DFT-r2SCAN predicts that NdCoSb₂ (P4/nmm) has a bulk modulus of 74 GPa.